pristine Mo(110), surface Mo atom (bonded to 10 Mo, and to Si and I of the adsorbate; 0.1 Å above the adsorbate-free surface's top heavy atom; one of 3 alike) beside reacted SiI4 (split into Si (on Mo) and 4 × I (on Mo)), coverage 0.89 per nm² / RPBE ΔSCF on r2SCAN+rVV10 geometries (remark: its lab check passed, but had no case like this; other products may be lower) / Mo 3d5/2 BE (vs. EF, one-point calibration to experiment): 227.75 eV / XPS chemical shift of Mo 3d5/2 from the substrate component: -0.15 eV